orthorhombic InPbClI$_{2}$ (No. 63), ultrathin sheet, 2L | DFT (LDA) | ionisation energy: 5.6 eV
Li2CuSn2 (I41/amd), (101) surface, 8.6 Å film | DFT-PBEsol | electron work function: 3.7 eV
trigonal Sr$_{6}$Rh$_{2}$Ag (No. 162), Pd-for-Rh substitution (Pd$_{Rh}$), Pd doping level: 25% | WC | near-Fermi-level density of states (DOS, window half-width ≈ 0.4 eV): 0.577 states/eV per atom
tetragonal PtPdSn$_{4}$ (No. 123), Au-for-Pt substitution (Au$_{Pt}$), 1 in every 4 substituted | r²SCAN+D3(BJ) | near-Fermi-level density of states (DOS, window half-width ≈ 0.4 eV): 0.360 states/eV per atom
Ti3IrRh2 (P4/mmm) | r²SCAN+D3(BJ) | mean atomic volume: 15 Å³/atom
monoclinic Sb$_{4}$Te$_{3}$ (No. 12), Mo-for-Sb substitution (Mo$_{Sb}$) (site 4 of 4), 1 in every 24 substituted | sX-LDA | calculated HOMO-LUMO gap: 0.023 eV | net spin magnetic moment per cell: 2.987 μ_B | largest atomic spin magnetic moment: 2.773 μ_B
Mg4Rh7As6 (Im-3m), Mn substituting for Mg, 1 in 8 | DFT (r2SCAN) | near-Fermi-level density of states (DOS, window half-width ≈ 0.4 eV): 0.339 states/eV per atom | spin polarization around the Fermi energy: -0.97 % | net spin magnetic moment per cell: 4.344 μ_B | largest atomic spin magnetic moment: 4.405 μ_B
tetragonal Ag$_{2}$TeI$_{4}$ (No. 87), (100) surface plane, 12.0 Å thick film | DFT (r2SCAN) | ionisation energy: 6.3 eV
orthorhombic MgPtPd$_{4}$ (No. 65), (010) surface plane, 5.8 Å thick film | r²SCAN+SOC | electron work function: 5.0 eV
tetragonal Sc$_{4}$ZrRh$_{5}$ (No. 123) | PET-OMat-S (machine-learned potential) | lowest Γ-point phonon frequency excluding acoustic modes (imaginary reported as negative): 52.00 cm⁻¹
tetragonal Ga$_{2}$GeSe (No. 122) | SevenNet-0 (machine-learned potential) | formation energy: -0.3 eV per atom
RbGaPH (P3m1), (11-20) surface, 5.9 Å film | DFT (r2SCAN) | electron affinity (EA): 2.1 eV